{"compound": "Rb3TbF6", "space_group": "R3", "method": "DFT (r2SCAN)", "formation energy from the elements [eV per atom]": -3.55}